Simulation summary

Formula	System	Method	Remark	Result
splitting of surface-bound CH3CH(CH3)OH into surface-bound CH3CH(CH3)O and H on the iridium (111) surface already carrying 1.9 cyclopentadienyl ligands per square nanometer	supercell area of 1.61 nm²	harmonic transition-state theory on r2SCAN+rVV10//rev-vdW-DF2	the same calculation in rev-vdW-DF2 missed its lab check on clean surfaces' barriers; the layer has a lower arrangement that the search missed; any barrier to entering the layer is left out; may be too fast, as any rise to the separated fragments isn't counted	base-10 logarithm of the reaction probability per incident gas molecule at 300 °C, if not blocked by the layer -1.1
the reaction Ni(CH2CHCH2)(Cp)* → Ni(Cp)* + CH2CHCH2* on Ni-terminated δ-Ni2Si(100) (axes b < a < c) precovered with 7.6 H per nm²	1.05 nm² cell	harmonic transition-state theory on RPBE//rev-vdW-DF2	the layer rearranges into a higher form than its reference, and a lower one may exist; close to its periodic image, so may depend on the cell's size; a lower path may have been missed; only an estimate, as no saddle converged; may be too fast, as any rise to the separated fragments isn't counted	base-10 logarithm of the reaction probability per incident gas molecule at 300 °C, if not blocked by the layer -9.5
elementary step Mo((CH3)3CN)2(N(CH3)2)2(ads) → Mo(CH3C(CH2)(CH3)N)((CH3)3CN)(N(CH3)2)2(ads) + H(ads) on CH3-precovered Mo(321) (5.4 CH3 nm⁻²)	supercell area of 1.67 nm²	harmonic transition-state theory on r2SCAN+rVV10//rev-vdW-DF2	the same calculation in rev-vdW-DF2 missed its lab check on clean surfaces' barriers; the layer rearranges into a higher form than its reference, and a lower one may exist; the search may have missed a lower arrangement of the layer; may be too fast, as any rise to the separated fragments isn't counted	base-10 logarithm of the reaction probability per incident gas molecule at 300 °C, if not blocked by the layer 0.0
HCOOH* dissociation to COOH* + H* on O/Ru(0001) with 9.8 O atoms/nm²	supercell area of 1.02 nm²	harmonic transition-state theory on optB88-vdW//rev-vdW-DF2	the same calculation in rev-vdW-DF2 missed its lab check on clean surfaces' barriers; the barrier may be too high, as the path starts above the reactants' lowest state; any barrier to entering the layer is left out	base-10 logarithm of the reaction probability per incident gas molecule at 300 °C, if not blocked by the layer -6.0
reaction SiH3N(CH3)2* → N(CH3)2* + SiH3* on Si-terminated CoSi2(111) precovered with 3.4 acac per nm²	1.49 nm² cell, acac: acetylacetonate	harmonic transition-state theory on r2SCAN+rVV10//rev-vdW-DF2	the same calculation in rev-vdW-DF2 missed its lab check on clean surfaces' barriers; the layer has a lower arrangement that the search missed; the surface itself rearranges; counts from the reactant's rearranged layer; the top may be too high, as its layer is in a higher form than the reactant's; may be too fast, as any rise to the separated fragments isn't counted	base-10 logarithm of the reaction probability per incident gas molecule at 300 °C, if not blocked by the layer -18.8
Al(CH3)2Cl* → Al(CH3)Cl* + CH3* on Cp-precovered (3.0 nm⁻²) Al/Sc-terminated Al3Sc(111)	supercell area of 2.03 nm²	harmonic transition-state theory on optB88-vdW//rev-vdW-DF2	the same calculation in rev-vdW-DF2 missed its lab check on clean surfaces' barriers; the surface itself rearranges; may include a further rebuilding of the surface; any barrier to entering the layer is left out; may be too fast, as any rise to the separated fragments isn't counted	base-10 logarithm of the reaction probability per incident gas molecule at 300 °C, if not blocked by the layer -5.9
surface reaction SiH2I2* → SiH2I* + I* on silicon-terminated NiSi2(111) precovered with 1.7 PF3/nm²	supercell area of 1.15 nm²	harmonic transition-state theory on RPBE//rev-vdW-DF2	any barrier to entering the layer is left out; only an estimate, as no saddle converged	base-10 logarithm of the reaction probability per incident gas molecule at 300 °C, if not blocked by the layer -9.6
elementary step MoO2Br2* → MoO2Br* + Br* on the Si termination of tetragonal MoSi2(112) at 8.1 nm⁻² Cl precoverage	supercell area of 1.24 nm²	harmonic transition-state theory on RPBE//rev-vdW-DF2	the layer has a lower arrangement that the search missed; the barrier may be far too high, as the path may not begin at the reactant's lowest pose; the saddle has no imaginary mode on a rigid slab; the surface itself rearranges; the layer rearranges into a higher form than its reference, and a lower one may exist; may include a further rebuilding of the surface; may be too fast, as any rise to the separated fragments isn't counted	base-10 logarithm of the reaction probability per incident gas molecule at 300 °C, if not blocked by the layer -37.2
conversion of adsorbed N2H4 to adsorbed NH2NH plus adsorbed hydrogen on Rh(111) covered beforehand by 1.3 hfac per nm²	1.57 nm² cell, hfac: hexafluoroacetylacetonate	harmonic transition-state theory on optB88-vdW//rev-vdW-DF2	the same calculation in rev-vdW-DF2 missed its lab check on clean surfaces' barriers; any barrier to entering the layer is left out	base-10 logarithm of the reaction probability per incident gas molecule at 300 °C, if not blocked by the layer 0.0
the reaction SiH3Cl* → SiH2Cl* + H* on Ni/Si-terminated NiSi(111) precovered with 8.6 CO per nm²	1.16 nm² cell	harmonic transition-state theory on RPBE//rev-vdW-DF2	the surface itself rearranges	base-10 logarithm of the reaction probability per incident gas molecule at 300 °C, if not blocked by the layer -19.4
reaction SiCl4* → SiCl3* + Cl* on Si-terminated PtSi(011) (axes b < a < c) precovered with 5.7 Cl per nm²	supercell area of 1.58 nm²	harmonic transition-state theory on rev-vdW-DF2	this method missed its lab check on clean surfaces' barriers; the barrier may be too high, as the path starts above the reactants' lowest state; the saddle has no imaginary mode on a rigid slab; the layer rearranges into a higher form than its reference, and a lower one may exist; may be too fast, as any rise to the separated fragments isn't counted	base-10 logarithm of the reaction probability per incident gas molecule at 300 °C, if not blocked by the layer -20.2
reaction AlH3(N(CH3)3)* → AlH3* + N(CH3)3* on Al/Ni-terminated NiAl(110) precovered with 3.7 (Cp) per nm²	supercell area of 1.64 nm²	harmonic transition-state theory on RPBE//rev-vdW-DF2	only an estimate, as no saddle converged; may be too fast, as any rise to the separated fragments isn't counted	base-10 logarithm of the reaction probability per incident gas molecule at 300 °C, if not blocked by the layer -7.7
reaction AlH3(N(CH3)3)* → AlH2(N(CH3)3)* + H* on Al-terminated Al3Ti(110) precovered with 15.0 F per nm²	supercell area of 1.4 nm²	harmonic transition-state theory on optB88-vdW//rev-vdW-DF2	the same calculation in rev-vdW-DF2 missed its lab check on clean surfaces' barriers; the layer has a lower arrangement that the search missed; the barrier may be far too high, as the path may not begin at the reactant's lowest pose; the surface itself rearranges; counts from the reactant's rearranged layer; the top may be too high, as its layer is in a higher form than the reactant's; may include a further rebuilding of the surface; any barrier to entering the layer is left out; may be too fast, as any rise to the separated fragments isn't counted	base-10 logarithm of the reaction probability per incident gas molecule at 300 °C, if not blocked by the layer -5.4
reaction TiCpCl3* → Ti(cyclo[CCHCHCHCH])Cl3* + H* on Al-terminated γ-TiAl(110) precovered with 17.5 Al per nm²	supercell area of 1.37 nm²	harmonic transition-state theory on rev-vdW-DF2	this method missed its lab check on clean surfaces' barriers; the barrier may be too low, as DFT didn't follow the whole path; the saddle is mainly another motion than the bond's breaking; may be too fast, as any rise to the separated fragments isn't counted	log10 of the reaction probability per gas-surface collision at 300 °C -5.0